| Compound | Space group | Case | Theory | Remark | Density of states within about 0.4 eV of the Fermi level [states/eV per atom] |
|---|---|---|---|---|---|
| In2Co | Fddd, no. 70 | uniaxial strain ε = -0.75% along [001] | DFT (r2SCAN) | doubtful: the average over energy may be far from the value at the Fermi level itself, and can even change the other way | 0.860 |